Computed values

When FeIr2Co in #59 is calculated with PBEsol, the cell volume per atom is 12 A^3/atom.
We ran LDA on Sr5N2Se2 in C2/m (at 2 GPa) and found that its average electron effective mass is 0.22 m0.